Computed values

At the HSE06 level, a substitutional Zr dopant (ZrC) in diamond (carbon) (charge -1, spin 1/2, about D2d symmetry, nucleus: C with 4 C at 1.49 to 1.57 Å, 2.58 Å from the atom with the most spin, mean of 4 alike) shows a principal ¹³C hyperfine value (smallest in size) of -0.99 MHz, a principal ¹³C hyperfine value (middle in size) of -2.36 MHz, a principal ¹³C hyperfine value (largest in size) of -3.30 MHz and a core-polarization part of the isotropic ¹³C hyperfine coupling of -0.10 MHz.